## FrU(PO₄)₂ (#164)
r2SCAN+U results
magnetisation μ0M: 0.050 T

## CuAu (#51)
r²SCAN results
mean interband ε″ (800–2500 nm): 18

## Pd₁₂Sn₃Sb (#123)
r²SCAN results
⟨q_Bader⟩(Pd): -0.27 e
⟨q_Bader⟩(Sn): 0.86 e
⟨q_Bader⟩(Sb): 0.65 e

## K3CdMn2F9 (P-3m1)
r2SCAN+U results
cadmium electric field gradient (Vzz): -0.70 ×10²¹ V/m²
electric field gradient asymmetry η at the cadmium nucleus: 0.00
manganese electric field gradient (Vzz): 0.147 ×10²¹ V/m²
electric field gradient asymmetry η at the manganese nucleus: 0.00
absolute value of the nuclear quadrupole coupling constant of manganese: 1.17 MHz
highest-frequency Mn NQR line: 0.352 MHz

## K₃Eu(PO₄)₂ (#11)
r²SCAN results
b-axis electron effective mass: 11 m_e
electron effective mass along the c axis: 13 m_e

## CaCm₂Te₄ (#10)
r2SCAN+rVV10 shifted to the HSE06 gap results
calculated onset–gap separation (E_onset − E_gap): 0.68 eV
E_onset (direct absorption, α = 10/μm): 2.30 eV
direct optical absorption coefficient α at λ = 589 nm: 2.0 per μm
ideal solar conversion efficiency of a 0.5 micron thick PV cell without phonon-assisted absorption: 15.9 %

## Y₂AgAu₄Ga₃ (#115)
r²SCAN results
interband ε2 at 3 eV: 8.6
interband ε2 at 5 eV: 6.9

## In₃(BF₄)F₂ (#63)
r2SCAN+rVV10 results
hole DOS effective mass: 2.0 m_e
effective DOS Nv (T = 300 K): 7.1e+19 cm^-3
energy separation between the two highest valence bands: 0.09 eV

## Zr₂PtIn (#123)
r²SCAN results
zirconium electric field gradient (Vzz): 1.23 ×10²¹ V/m²
electric field gradient asymmetry η at the zirconium nucleus: 0.00
absolute value of the nuclear quadrupole coupling constant of zirconium: 5.22 MHz
highest-frequency Zr NQR line: 1.57 MHz
indium electric field gradient (Vzz): -14.2 ×10²¹ V/m²
electric field gradient asymmetry η at the indium nucleus: 0.00

## Cr2RuPt9 (P4/mmm)
r²SCAN results
bulk modulus B: 234 GPa

## TeSe₂ (#166)
r2SCAN+rVV10 results
in-plane (ab) electron effective mass: 0.10 m_e
electron effective mass along the c axis: 0.13 m_e

## CaScAgAu (P4mm)
r²SCAN results
reflectance (λ = 450 nm): 39 %
reflectance (λ = 550 nm): 48 %
reflectance (λ = 633 nm): 58 %
reflectance (λ = 650 nm): 58 %